Simulation summary

r²SCAN predicts that HfPd2NiGe2 (P-4m2) has a mean density of states in a window of roughly ±0.2 eV centred on EF of 0.609 states/eV per atom.

TM gives tetragonal MgMnCu2N (P4/mmm, No. 123) a formation energy from the elements of 0.07 eV per atom.

HSE06 predicts that monoclinic In6NSb2PAs2 (Cm, No. 8) (-1.2% isotropic strain within the (001) plane) has a cell volume per atom of 27.0 A^3/atom.

HSE06 gives K3AsP2 (C2/c) a me* of 1.98 m_e.

HSE06 gives triclinic ordered Mg0.8Zn0.2S0.2Se0.8 (P1, No. 1) an a-axis length of 5.839 Å, a b of 7.134 Å, a c of 7.150 Å, a density of 3.412 g/cc, a mean nearest-neighbor separation of 2.470 Å and a smallest first-neighbour distance of sulfur of 2.376 Å.

GGA-PBEsol gives cubic Fr2AgF6 (Fm-3m, No. 225) (remark: doubtful: the average over energy may be far from the value at the Fermi level itself, and can even change the other way) a mean density of states in a window of roughly ±0.2 eV centred on EF of 1.130 states/eV per atom.

HSE06+D3(BJ) gives cubic SbSe2 (Pa-3, No. 205) a calculated E_gap of 0.00 eV.

LDA predicts that monoclinic Fe2CoMn3 (P2/m, No. 10) (constrained to the Fe2CoPt3 lattice) (remark: doubtful) has a total magnetic moment per atom of 0.15 μ_B/atom.

PET-MAD-S 1.6 (machine-learned potential) predicts that TiV2C2 (Immm) (remark: without LO-TO splitting) has a highest optical phonon frequency at Γ of 645 cm^-1.

r²SCAN gives rhombohedral Ba2PdS (R-3m, No. 166) a formation energy from the elements of -1.41 eV per atom.

rev-vdW-DF2 predicts that monoclinic K2Li2HfS4 (C2/m, No. 12) (remark: doubtful) has a directionally averaged hole effective mass (harmonic mean) of 0.729 m_e.

GGA-PBEsol gives trigonal CsInVCl6 (P312, No. 149) (90-degree spiral spin configuration) a calculated E_gap of 0.47 eV.